First-principles data

crystal  system  method  lower bound on the magnitude of the TS imaginary frequency [cm-1]
SiO₂(101) (α-cristobalite, 4.9 single silanols/nm²)  reaction O-SiH2(NEt2)* + H2O → O-SiH(NEt2)(OH)* + H2 (co-reactant's ligand exchange; following O-H* + SiH2(NEt2)2 → O-SiH2(NEt2)* + HNEt2; the grafted Si is bonded to one O of the surface), 1.63 nm² cell  r²SCAN+rVV10  1026
H-Si(110) surface with each top Si atom singly terminated  etch step (*Si)(*SiH)Si(OH)2 + H2O(g) + H2O(g) → (*Si)Si(OH)3 + *SiH2 + H2O(g) (H2O breaking the Si-Si chain bond, with a second H2O as the proton's relay; once the site has reacted with 1 H2O), 1.25 nm² cell  r²SCAN+rVV10  273